Calculated properties

r²SCAN+rVV10 gives YCaSrKTe4 in P2/m, #10 a formation energy of -1.81 eV per atom.
r²SCAN+U gives Co3CaAs8O16 in P2/m, #10 a volume per atom of 14.9 Å^3/atom.
vdW-DF-cx predicts that BeGe3N3F5 in P-31m, #162 has a formation energy of -1.58 eV per atom.
HSE06 hybrid DFT predicts that AlSbO3 in R-3, #148 has a calculated bandgap energy of 3.87 eV.
GGA-PBEsol gives ZrPdTe in P4/nmm, #129 a ρ_calc of 8.69 g/cm3, an energy above the lowest-energy combination of other phases of 154 meV/atom and a Fermi-level density of states of 0.37 per eV per atom.
r2SCAN meta-GGA gives Ga3Ru2Mn in P4/mmm, #123 a volume per atom of 13.8 Å^3/atom.
the study of doping limits (r²SCAN, against HSE06's band edges) gives WP6O9 in P63/mmc, #194 an E_F − E_V at the p-type doping limit of 0.19 eV and an n-type doping limit below the conduction band minimum of 0.23 eV.
r²SCAN+rVV10 gives YCs6Sb3 in P21/m, #11 a bulk elastic modulus of 13 GPa.